Calculated properties

[PBEsol at r2SCAN's lattice] elemental silicon, platinum–oxygen defect pair (Pt_Si–O_i), charge 0, Cs symmetry, local vibrational mode: the highest of 2, an asymmetric Si-O-Si stretch: harmonic frequency calculated in the 64-atom host supercell with one k-point = 1066 cm^-1
[GGA-PBEsol] (101)-oriented alpha-cristobalite SiO2 with 4.9 Q3 Si-OH surface sites per nm², band of the Si-O stretch of O bonded to Hf and Si (mixed with the Hf-O stretch of O bonded to Hf and Si; one mode per cell) at the reacting site after the step O-HfCl3* + H2O → O-HfCl2(OH)* + HCl (earlier: HfCl4 binds at O-H and loses Cl as HCl), 1.6 nm² cell (remark: such values missed their lab check in r2SCAN+rVV10; the product may have lower forms): ω_harm = 977 cm^-1